According to GGA-PBEsol, Mg substituting for Si in Pt2Si in I4/mmm (1 in 8) (remark: doubtful) has a density of states within about 0.4 eV of the Fermi energy of 0.313 states/eV per atom.
According to HSE06+D3(BJ), InSbTe3 in #8 has a density of states within about 0.4 eV of the Fermi energy of 0.110 states/eV per atom.
At the r²SCAN level, antimony incorporated on the germanium sublattice (Sb_Ge) in GaCa5Ge2 in #140 (site fraction 1/8) shows a density of states within about 0.4 eV of the Fermi energy of 0.555 states/eV per atom.
According to SOGGA, PdBa4SeI2 in #10 has a density of states within about 0.4 eV of the Fermi energy of 0.723 states/eV per atom.
At the HSE level, Al4CuCo2Ru in #12 shows a density of states within about 0.4 eV of the Fermi energy of 0.193 states/eV per atom.
At the BEEF-vdW level, zinc incorporated on the aluminum sublattice (Zn_Al) in AlPtMo3Nb3 in #146 (site fraction 1/4) shows a density of states within about 0.4 eV of the Fermi energy of 1.073 states/eV per atom.
At the HSE level, phosphorus incorporated on the boron sublattice (P_B) in In2Ru2LaB in #123 (site fraction 1/4) shows a density of states within about 0.4 eV of the Fermi energy of 0.332 states/eV per atom.
According to DFT-LDA, a neutral interstitial boron atom (B_i) in TaZrC2 in #166 (cell size N_atoms = 32) has a density of states within about 0.4 eV of the Fermi energy of 0.283 states/eV per atom.